Calculated properties

According to DFT (r2SCAN), ordered Ba₀.₂Sr₀.₈O (I4/m, no. 87) has a net magnetization of 0.00 Bohr magnetons per atom. According to vdW-DF-cx, ordered BeTe₀.₂₅Se₀.₇₅ (R3m, no. 160) has a net magnetization of 0.00 Bohr magnetons per atom. At the DFT (r2SCAN) level, Tl₂Zr₃N₂ (R3̄m, no. 166) shows a net magnetization of 0.00 Bohr magnetons per atom. At the r2SCAN+D4 level, PtTe₂ (P3̄m1, no. 164) shows a net magnetization of 0.00 Bohr magnetons per atom. At the r2SCAN+rVV10 level, AgLuTe₂ (P2/m, no. 10) shows a net magnetization of 0.00 Bohr magnetons per atom. At the DFT (r2SCAN) level, CoMn₂Ge₂ (P6̄m2, no. 187) shows a net magnetization of 0.00 Bohr magnetons per atom. According to DFT (r2SCAN), AlCdLiF₆ (P3̄1c, no. 163) has a net magnetization of 0.00 Bohr magnetons per atom. According to DFT (r2SCAN), scheelite-type NbDyO₄ (remark: 4f moments left out) has a net magnetization of 0.00 Bohr magnetons per atom. According to DFT (r2SCAN), RhK₃Br₆ (P2₁/c, no. 14) has a net magnetization of 0.00 Bohr magnetons per atom. According to DFT (r2SCAN), Cu₃Ag₂KS₃ (Cmcm, no. 63) has a net magnetization of 0.00 Bohr magnetons per atom. According to r2SCAN+rVV10, PbCs₂B₆O₁₂ (R3̄, no. 148) has a net magnetization of 0.00 Bohr magnetons per atom. At the DFT (r2SCAN) level, Pd3Tl (R-3m) shows a net magnetization of 0.00 Bohr magnetons per atom. At the r2SCAN+rVV10 level, Zr₃PbSi₄O₁₆ (P4̄m2, no. 115) shows a net magnetization of 0.00 Bohr magnetons per atom. According to DFT (r2SCAN), Ti4Cd5N3 (R3m) has a net magnetization of 0.00 Bohr magnetons per atom. According to DFT (r2SCAN), Al₃Ir₃La₂ (P4/nmm, no. 129) has a net magnetization of 0.00 Bohr magnetons per atom. At the DFT (PBE) level, MgBeSi (P63/mmc) shows a net magnetization of 0.00 Bohr magnetons per atom. At the DFT (r2SCAN) level, PmRbF₄ (P4/mmm, no. 123) (remark: 4f moments left out) shows a net magnetization of 0.00 Bohr magnetons per atom. At the r2SCAN+rVV10 level, CuYBaPo₃ (Cmcm, no. 63) shows a net magnetization of 0.00 Bohr magnetons per atom. According to DFT (r2SCAN), ScHoCF₂ (P3m1, no. 156) (remark: 4f moments left out) has a net magnetization of 0.00 Bohr magnetons per atom. According to DFT (r2SCAN), AlLaH₆ (R3̄m, no. 166) has a net magnetization of 0.00 Bohr magnetons per atom. At the DFT (r2SCAN) level, Ga₂Ni₆Dy₃ (Im3̄m, no. 229) (remark: 4f moments left out) shows a net magnetization of 0.00 Bohr magnetons per atom. At the DFT (PBE) level, NiLuB₄ (Cmmm, no. 65) shows a net magnetization of 0.00 Bohr magnetons per atom. At the DFT (r2SCAN) level, SrTaN2 (R-3m) shows a net magnetization of 0.00 Bohr magnetons per atom. According to DFT (r2SCAN), Nb₂Ra₅O₁₀ (C2, no. 5) has a net magnetization of 0.00 Bohr magnetons per atom.